| crystal | space group | case | method | substitution energy [eV] |
|---|---|---|---|---|
| WP2 | C2/m | Ta substituting for W, 1 in 12 | PET-OMAD-S (machine-learned potential) | -0.85 |